Simulation summary

## Pb₂InMgNa₄ (P6̄m2)
PET-OMAD-S (machine-learned potential) results
remark: doubtful: the cell and its end members may not have kept one structure
ΔH_mix relative to Na₂MgPb (P63/mmc) and Na₂InPb (P63/mmc): 0.717 meV per atom